Q: What does HSE give for triclinic In2Ga4NP4As (space group P1)?
A: The effective mass of electrons is 0.10 m_e.